CrTa₂O₅N (Cmmm, No. 65)
functional: r²SCAN+U
mean Bader charge (Cr): 1.90 e
mean Bader charge (Ta): 2.96 e
mean Bader charge (O): -1.27 e
mean Bader charge (N): -1.47 e

Ca6Au2NS (P21/c)
functional: r²SCAN+rVV10
mean Bader charge (Ca): 1.35 e
mean Bader charge (Au): -2.21 e
mean Bader charge (N): -2.09 e
mean Bader charge (S): -1.63 e

FrFe₂S₃ (Cmcm, No. 63)
functional: r²SCAN+rVV10
mean Bader charge (Fr): 0.84 e
mean Bader charge (Fe): 1.00 e
mean Bader charge (S): -0.95 e

CaMg3GeN4 (I41/a)
functional: DFT (r2SCAN)
mean Bader charge (Ca): 1.51 e
mean Bader charge (Mg): 1.68 e
mean Bader charge (Ge): 1.94 e
mean Bader charge (N): -2.12 e

AuPSe (Pca2₁, No. 29)
functional: r²SCAN+rVV10
mean Bader charge (Au): 0.00 e
mean Bader charge (P): 0.23 e
mean Bader charge (Se): -0.22 e

RbAmO₂ (P6₃/mmc, No. 194)
functional: DFT (r2SCAN)
mean Bader charge (Rb): 0.80 e
mean Bader charge (Am): 1.96 e
mean Bader charge (O): -1.38 e

Hf₃Si (Pm-3n, No. 223)
functional: DFT (r2SCAN)
mean Bader charge (Hf): 0.59 e
mean Bader charge (Si): -1.78 e

TiV₃Mo₄ (P4/mmm, No. 123)
functional: DFT (r2SCAN)
mean Bader charge (Ti): 1.09 e
mean Bader charge (V): 0.62 e
mean Bader charge (Mo): -0.74 e

La2Ni4AgAs3 (P-4m2)
functional: DFT (r2SCAN)
mean Bader charge (La): 1.56 e
mean Bader charge (Ni): -0.15 e
mean Bader charge (Ag): -0.26 e
mean Bader charge (As): -0.75 e

V₃Cr₂Rh (P4/mmm, No. 123)
functional: DFT (r2SCAN)
mean Bader charge (V): 0.66 e
mean Bader charge (Cr): -0.37 e
mean Bader charge (Rh): -1.23 e

TiO2 (Pbcn)
functional: DFT (r2SCAN)
mean Bader charge (Ti): 2.38 e
mean Bader charge (O): -1.19 e

Ca₂Pd₂Ge (Fdd2, No. 43)
functional: DFT (r2SCAN)
mean Bader charge (Ca): 1.38 e
mean Bader charge (Pd): -1.08 e
mean Bader charge (Ge): -0.60 e

YHf₃Fe₈ (R3m, No. 160)
functional: DFT (r2SCAN)
mean Bader charge (Y): 1.43 e
mean Bader charge (Hf): 1.25 e
mean Bader charge (Fe): -0.65 e

Ba3AcIr2O9 (P63/mmc)
functional: DFT (r2SCAN)
mean Bader charge (Ba): 1.61 e
mean Bader charge (Ac): 2.22 e
mean Bader charge (Ir): 1.81 e
mean Bader charge (O): -1.19 e

PtTi4S8 (C2/m)
functional: DFT (r2SCAN)
mean Bader charge (Pt): 0.35 e
mean Bader charge (Ti): 1.78 e
mean Bader charge (S): -0.93 e

CrPt2Au (P4/mmm)
functional: DFT (r2SCAN)
mean Bader charge (Cr): 1.15 e
mean Bader charge (Pt): -0.44 e
mean Bader charge (Au): -0.27 e